Computed values

Task: estimate the PW91 result for the (110) surface of L10 AuAg (P4/mmm) (6.2 Å film).
Answer: work function 4.43 eV